- Mo2N (I41/amd), Pd on Mo's site: optB86b-vdW on r2SCAN geometries (remark: not checked against measurements; the host's order may not be its lowest; the perfect host can distort, which makes this less sure; may not be converged with the cell's size) dissolution energy of Pd with elemental bulk Pd and Mo as reference states 0.75 eV
- beta-Ga2O3 (C2/m), Ca on Ga's site next to a vacancy of Ga, on the Ga site with 4 O neighbours at a mean 1.84 Å and the Ga site with 6 O neighbours at a mean 2.00 Å, net spin 2 μB at charge 0 and 1 μB at charge -1: DD-r2SCAN (remark: the same atoms are lower as another defect; the host also self-traps holes; such values missed their lab check) vertical emission energy for radiative hole capture at charge state -1 1.22 eV, vertical photoionization energy for hole emission from charge state 0 3.93 eV
- amorphous SiOCN with 11% H (modelled as Si40O40N18C10H14), reaction Si-C + HCl → Si-Cl + H-C of one molecule with one Si-C bond, at one 1.88 Å bond picked as typical, with the attacked Si bonded to 2 O, 1 N and 1 C, and the leaving C to 4 Si at angles of 105°, 111° and 122° to the bond, with the molecule beside it, before it reacts: r2SCAN+rVV10 (remark: the glass is a bond-switching model) Si–C distance for the scissile bond (attacked to departing atom) 1.88 Å, Si···Cl separation of the attacked centre and the guest molecule's Cl 5.42 Å, d(Cl_molecule–H_transferred) 1.32 Å, distance d(C–H) between the leaving and transferred atoms 5.90 Å
- rutile titanium dioxide (P4₂/mnm), Hᵢ-Ga_Ti associate, charge 0, C1 symmetry, atom: the defect's H, with 1 O and 1 Ti as neighbours: r²SCAN (remark: the perfect host has unstable modes in r2SCAN) on-site IFC along the stiffest principal axis (rest of the lattice fixed) 43.8 eV/Å², on-site force constant along the intermediate principal axis (all other atoms fixed) 4.03 eV/Å², on-site force constant along the softest direction (all other atoms fixed) 2.11 eV/Å², EZP(H) − EZP(D) in the harmonic approximation 92 meV
- wurtzite GaN (P63mc), F on N's site next to Li on Ga's site, charge +1, spin 1/2, about Cs symmetry, nucleus: Li with 3 N at 1.92 to 2.37 Å and 1 F at 2.07 Å, part of the defect, 2.37 Å from the atom with the most spin: PBEsol on HSE06 geometries contact hyperfine coupling to the lithium-7 nucleus -5.15 MHz, lithium-7 axial hyperfine parameter (A∥ − a_iso)/2 1.67 MHz, ⁷Li quadrupolar coupling constant CQ 0.35 MHz, site spin magnetisation (Voronoi-cell integration) 0.020 electrons
- TaN (tantalum nitride) (Fm3̄m), freestanding 2.2-nm-thick (100)-oriented thin film, thickness of 10 atomic planes: RPBE on rescaled r2SCAN geometries N(EF) 0.361 states/(eV atom)
- amorphous InGaZnO4 (cooled at 3 K/ps), Ga atom (bonded to 4 O; 3.52 Å from the defect) at interstitial H (charge +1; as a hydroxyl; nearest metals Ga at 2.4 Å, Zn at 2.5 Å, In at 2.9 Å, Zn at 3.0 Å and Ga at 3.3 Å): HSE06 on r2SCAN geometries (remark: such values missed their lab check; a learned potential made the glass; the sign means little, as η is near 1) NQCC C_Q for Ga-71 13.4 MHz
- gas-phase dissociative ionization e⁻ + NbPhCl4 → NbPhCl3⁺ + Cl + 2 e⁻: PBE0-D3(BJ)//ωB97X-D3(BJ) (remark: not checked against measurements) thermochemical threshold at 0 K 10.14 eV
- Ru (ruthenium) (P6₃/mmc), tensile axis ∥ [21̄1̄3], all other σij = 0: r²SCAN (remark: past the first instability in r2SCAN) smallest ruthenium–ruthenium separation at maximum stress between atoms that were neighbours at zero strain 2.61 Å, length of the longest original Ru–Ru bond at the stress maximum 2.93 Å
- amorphous Hf0.5Zr0.5O2 on amorphous SiO2, interstitial H (charge +1; 4.6 Å into the amorphous Hf0.5Zr0.5O2 from the interface; nearest its centre are H at 0.0 Å, O at 1.0 Å and O at 2.2 Å) in a stack: PBEsol on HSE06 geometries (remark: atoms' shifts narrowly missed their lab check; one small model of the interface) initial-state O 1s XPS shift produced by the defect at a single atomic site 3.3 Å from its center 0.17 eV, initial-state O 1s XPS shift produced by the defect at a single atomic site 3.4 Å from its center 0.06 eV, initial-state O 1s XPS shift produced by the defect at a single atomic site 3.5 Å from its center 0.31 eV
- HfO₂ (amorphous, 6.7 surface F per nm²), C atom (bonded to 2 H, O and C) of intact adsorbed EtOH, areal coverage of 0.84 per square nanometer: HSE06 ΔSCF on r2SCAN+rVV10 geometries (remark: its lab check passed, but had no case like this; one small patch, and a learned potential made the glass; the surface is metastable, as it has a lower form; a bond of the surface opens) BE(C 1s) relative to E_vac of the surface prior to adsorption (single-line experimental calibration) 292.64 eV
- isolated Ag adatom on W(110) under 1.5% biaxial tensile strain: transition-state theory on PBEsol (remark: not checked against measurements; the prefactor is assumed, and may be tenfold off) single-path hopping rate in the most favorable direction at 25 °C 9e+08 s⁻¹, single-path hopping rate in the most favorable direction at 100 °C 6.7e+09 s⁻¹, single-path hopping rate in the most favorable direction at 250 °C 7.1e+10 s⁻¹, single-path hopping rate in the most favorable direction at 400 °C 2.8e+11 s⁻¹